DFT results

Sn on Si's site in β-Si3N4 (P63/m) (charge -2, atom: N with 2 Si at 1.68 Å and 1 Sn at 2.12 Å, 2.0 Å from the defect) was studied in r²SCAN, where its net Bader charge on N in the ground state equals -2.15 e and its shift in the QTAIM atomic charge of N from its value in the defect-free crystal equals 0.16 e.